Calculated properties

Task: estimate the r2SCAN meta-GGA result for trigonal Sn2GeGa5 (P3m1).
Answer: DOS within ~0.2 eV of E_F 0.397 states/eV per atom

Q: What does GGA-PBE give for MnP-type MoAs (Pnma)?
A: The DOS within ~0.2 eV of E_F is 0.622 states/eV per atom.

Q: What does GGA-PBE give for rhombohedral AsMn2SbO6 (R3m) ((0001) plane strained biaxially by -3%)?
A: The DOS within ~0.2 eV of E_F is 0.136 states/eV per atom, the spin polarization near the Fermi level is 100 %, the maximum local spin moment is 3.722 μB and the mean biaxial stress (tension positive) is -7.520 GPa.

Task: estimate the r²SCAN+rVV10 result for rhombohedral PbSi4C3Ge2 (R3m) (pressurized to 8 GPa).
Answer: DOS within ~0.2 eV of E_F 0.160 states/eV per atom

Task: estimate the GGA-PBEsol result for cubic ZnSe (Fm-3m).
Answer: DOS within ~0.2 eV of E_F 0.343 states/eV per atom and average v_F 5.054 10⁵ m/s

Q: What does GGA-PBE give for orthorhombic Ti3MoN2 (Imm2)?
A: The DOS within ~0.2 eV of E_F is 0.655 states/eV per atom.

Q: What does GGA-PBE give for B1 CdO (pressurized to 12 GPa) (remark: doubtful)?
A: The DOS within ~0.2 eV of E_F is 0.035 states/eV per atom.

Q: What does GGA-PBEsol give for tetragonal MgZn5P (P4/mmm) (keeping the MgPd5P lattice)?
A: The DOS within ~0.2 eV of E_F is 0.300 states/eV per atom.